DFT results

compound, space group, case, observed, functional, result
GdCo3, R-3m, -, density 9.26 g/cm³, r²SCAN, mass per unit volume 9.33 g/cm^3; ΔE vs. competing phases -2 meV atom⁻¹; cohesive energy E_c 4.63 eV atom⁻¹; density of states at the Fermi energy 0.78 per eV per atom
CrNiSi2, P21, -, -, r²SCAN, mass per unit volume 6.05 g/cm^3; cohesive energy E_c 4.66 eV atom⁻¹; density of states at the Fermi energy 0.276 per eV per atom
PuFeC2, Amm2, -, -, r²SCAN, mass per unit volume 10.68 g/cm^3; cohesive energy E_c 5.91 eV atom⁻¹; density of states at the Fermi energy 0.539 per eV per atom
La2Ni2Cd, P4/mbm, -, -, r2SCAN+rVV10, mass per unit volume 7.68 g/cm^3; ΔE vs. competing phases 10 meV atom⁻¹; cohesive energy E_c 4.24 eV atom⁻¹; density of states at the Fermi energy 0.65 per eV per atom
LaRh6Si4, P-6m2, -, -, r²SCAN, mass per unit volume 8.88 g/cm^3; ΔE vs. competing phases -26 meV atom⁻¹; cohesive energy E_c 6.03 eV atom⁻¹; density of states at the Fermi energy 0.34 per eV per atom
CaLaH5, P4/mmm, -, -, r²SCAN, mass per unit volume 3.73 g/cm^3; cohesive energy E_c 3.21 eV atom⁻¹
Ba2TeO5, Pnma, no spin, -, r²SCAN, mass per unit volume 6.45 g/cm^3; cohesive energy E_c 4.88 eV atom⁻¹
LaPdGe, Pmmn, -, -, r²SCAN, mass per unit volume 8.02 g/cm^3; cohesive energy E_c 4.98 eV atom⁻¹; density of states at the Fermi energy 0.509 per eV per atom
3R-molybdenum disulfide, -, -, "density 5.0098 g/cm³ (3R, single crystal); MoS2 (P63/mmc): cohesive energy 5.18 eV per atom", r2SCAN+rVV10, mass per unit volume 4.91 g/cm^3; ΔE vs. competing phases -259 meV atom⁻¹; cohesive energy E_c 5.04 eV atom⁻¹
KPt2, P6/mmm, -, -, GGA-PBE, mass per unit volume 8.62 g/cm^3; cohesive energy E_c 3.88 eV atom⁻¹; density of states at the Fermi energy 1.35 per eV per atom
CoAlO3, R3c, no spin, -, r²SCAN, mass per unit volume 5.24 g/cm^3; cohesive energy E_c 5.67 eV atom⁻¹
CaScRh2, Fm-3m, -, -, GGA-PBE, mass per unit volume 6.65 g/cm^3; ΔE vs. competing phases 86 meV atom⁻¹; cohesive energy E_c 4.97 eV atom⁻¹; density of states at the Fermi energy 0.35 per eV per atom
ThAu2In, Fm-3m, -, -, GGA-PBE, mass per unit volume 13.27 g/cm^3; ΔE vs. competing phases -72 meV atom⁻¹; cohesive energy E_c 4.32 eV atom⁻¹; density of states at the Fermi energy 0.52 per eV per atom
La3Rh4Si4, I4/mmm, -, -, r²SCAN, mass per unit volume 7.16 g/cm^3; cohesive energy E_c 5.80 eV atom⁻¹
Tl3BiTeS2, P212121, -, -, r2SCAN+rVV10, mass per unit volume 7.94 g/cm^3; ΔE vs. competing phases 73 meV atom⁻¹; cohesive energy E_c 2.98 eV atom⁻¹
TaWB6, R3m, -, -, r²SCAN, mass per unit volume 9.43 g/cm^3; ΔE vs. competing phases 48 meV atom⁻¹; cohesive energy E_c 7.04 eV atom⁻¹; density of states at the Fermi energy 0.16 per eV per atom